According to HSE06 + SOC, ZnSe/MgS0.9375Te0.0625 on GaAs(110) has a ΔE_c (second layer relative to the first layer) of 0.565 eV, a ΔE_v (first layer relative to the second layer) of 0.761 eV, a calculated band gap of the first layer of 2.32 eV and a calculated band gap of the second layer of 3.64 eV.

At the r²SCAN+rVV10 with HSE06 band edges level, Fddd TiSi2(001) on Pnma SrSnO3(010) (remark: this method failed a lab check: a barrier's change between two metals on one substrate) shows a Schottky barrier Φ_n of 0.0391 eV and a Schottky barrier Φ_p of 3.53 eV.

At the r²SCAN+rVV10 level, monolayer Bi2Te3 on Cr(110) (remark: the sheet didn't stay whole) shows an unrelaxed separation energy per unit area of 3.39 J m⁻², a vertical distance between the monolayer and the surface of 2.17 angstrom, a work function Φ of the contact of 4.90 eV and a vacuum level change (sheet-covered minus bare surface) of -0.480 eV.

At the r²SCAN+rVV10 level, Pt(111) on a hexagonal Si3N4(0001) substrate (remark: this method failed a lab check: work of separation) shows an ideal work of separation of 3.27 J m⁻².

According to a dielectric-dependent hybrid + SOC, a β-Al0.25In0.25Ga1.5O3/β-Ga0.5Al1.5O3 heterostructure, (010) orientation, at the in-plane lattice constant of β-Al0.75Ga1.25O3 (remark: this method failed a lab check: barrier for holes) has a ΔE_v (first layer relative to the second layer) of 0.171 eV.

At the r²SCAN+rVV10 level, BaSe(100) on a Bi4Ge3O12(100) substrate shows an ideal work of separation of 0.942 J m⁻², a shortest film–substrate distance of 2.33 angstrom and a dipole-induced potential shift at the interface of -1.16 eV.

According to r²SCAN+rVV10, Ca2Si(001) on a Ba2ZnSb2(010) substrate has an ideal work of separation of 0.692 J m⁻², a shortest film–substrate distance of 3.20 angstrom and a dipole-induced potential shift at the interface of 0.184 eV.

At the DFT (r2SCAN) level, Y3CoNi2Al3 [P-62m] shows a net magnetization of 0.00 Bohr magnetons per atom.

At the r²SCAN+rVV10 with HSE06 band edges level, NaCl(100) on tetragonal HfO2(001) shows a ΔE_v (film relative to the substrate) of 1.00 eV and a ΔE_c (film relative to the substrate) of 1.38 eV.

At the a dielectric-dependent hybrid + SOC level, a β-Al0.25In0.25Ga1.5O3/β-Al1.25In0.25Ga0.5O3 heterostructure, (−201) orientation, at the in-plane lattice constant of β-Al0.25In0.25Ga1.5O3 (remark: this method failed a lab check: barrier for holes) shows a ΔE_v (first layer relative to the second layer) of 0.264 eV.

At the r²SCAN+rVV10 with HSE06 band edges level, P6422 TaSi2(10-11) on F-43m GaN(110) (remark: this method failed a lab check: a barrier's change between two metals on one substrate) shows a Schottky barrier Φ_n of 1.05 eV and a Schottky barrier Φ_p of 1.95 eV.

According to r²SCAN+rVV10 with HSE06 band edges, 1L SnS supported on TaS2 (remark: this method failed a lab check: a barrier's change between two contacts, against spectra) has a Schottky barrier Φ_n of 1.90 eV and a Schottky barrier Φ_p of 0.238 eV.

According to r²SCAN+rVV10, Fm-3m Rh(110) on Cmcm ZrSi2(010), fit 2 has an ideal work of separation of 5.58 J m⁻², a shortest film–substrate distance of 2.30 angstrom and a Φ(film) − Φ(substrate) of -0.824 eV.

According to HSE06 + SOC, a ZnTe/MgS heterostructure, (001) orientation, at the in-plane lattice constant of CdS0.965Se0.035 has a ΔE_c (second layer relative to the first layer) of -0.215 eV, a ΔE_v (first layer relative to the second layer) of 2.48 eV, a calculated band gap of the first layer of 2.02 eV and a calculated band gap of the second layer of 4.29 eV.

At the r²SCAN+rVV10 level, BaF2(111) on a ScAl3N4(010) [wurtzite (11-20)] substrate shows an ideal work of separation of 1.29 J m⁻², a shortest film–substrate distance of 1.80 angstrom and a dipole-induced potential shift at the interface of -1.35 eV.

At the r²SCAN+rVV10 with HSE06 band edges level, an Ir(110) contact on cubic C(111), fit 4 (remark: this method failed a lab check: a barrier's change between two metals on one substrate) shows a Schottky barrier Φ_n of 4.28 eV and a Schottky barrier Φ_p of 1.03 eV.

According to r²SCAN+rVV10, Pnnm CuSe2(101) on I4/mmm PbF4(001) (remark: this method failed a lab check: work of separation) has an ideal work of separation of 0.860 J m⁻².

According to DFT (r2SCAN), Al2WO6 [No. 136] (partner: Ag(001), face: (1 0 0)) has a r2SCAN work of adhesion to Ag(001) of 0.59 J m⁻², a r2SCAN wetting ratio with Ag(001) of 0.29 and a r²SCAN-calculated excess energy per unit area of the interface with Ag(001) of 1.90 J m⁻².

According to r²SCAN+rVV10, KAlF4(102) on a ZnO(11-20) substrate, fit 2 has an ideal work of separation of 0.427 J m⁻², a shortest film–substrate distance of 2.05 angstrom and a dipole-induced potential shift at the interface of -0.954 eV.

According to r²SCAN+rVV10 with HSE06 band edges, NaBr(100) on CdGeAs2(100) has a ΔE_v (film relative to the substrate) of -2.75 eV and a ΔE_c (film relative to the substrate) of 2.13 eV.

At the DFT (r2SCAN) level, TaPt2Be [No. 123] shows an E_f of -0.76 eV atom⁻¹.

According to r²SCAN+rVV10 with HSE06 band edges, an Al(100) contact on InSbS3(001) (remark: this method failed a lab check: a barrier's change between two metals on one substrate) has a Schottky barrier Φ_n of 0.710 eV and a Schottky barrier Φ_p of 1.44 eV.

At the HSE06 + SOC level, a Ga0.8125Al0.1875N/Al0.875In0.125N heterostructure, (0001) orientation, at the in-plane lattice constant of Ga0.8125Al0.1875N (remark: this method failed a lab check: barrier for holes) shows a ΔE_v (first layer relative to the second layer) of 0.339 eV.

At the a dielectric-dependent hybrid + SOC level, an AgSbO3/NaSbO3 heterostructure, (001) orientation, at the in-plane lattice constant of LaAl0.5Ga0.5O3 shows a ΔE_v (first layer relative to the second layer) of 1.53 eV, a calculated band gap of the first layer of 1.14 eV and a calculated band gap of the second layer of 3.76 eV.